DFT results

Calculations on a complex of a substitutional C impurity at the N site and a substitutional S impurity at the N site in boron nitride (F-43m, #216) (charge +1, spin 1/2, about Cs symmetry, nucleus: B with 4 N at 1.56 to 1.58 Å, 3.97 Å from the atom with the most spin) with r2SCAN on HSE06 geometries (remark: in a test radical the isotropic part was over 25% off the all-electron value) yield an isotropic ¹¹B hyperfine coupling a of 2.82 MHz and an axial ¹¹B hyperfine coupling b (A∥ = a + 2b) of 2.06 MHz.